DFT results

* MgSr$_{2}$Zn (space group P4/mmm): vdW-DF2 bulk modulus B 20 GPa
* BaCaOS (space group P63mc): PBEsol bulk modulus B 53 GPa